[r²SCAN+rVV10] bilayer of α-In2Se3 (fourfold side down) in AbBcA CaAbC stacking, sites lettered from the bottom, anions in capitals (remark: rough, as the gap is nearly or fully closed; a layer's own planes slip at some shifts, so it may keep its form only by symmetry): perpendicular distance between facing atomic planes of neighbouring layers = 3.138 angstrom, interlayer shear mode frequency in the rigid-layer approximation = 11.5 cm⁻¹, wavenumber of the rigid-layer breathing mode = 21.9 cm⁻¹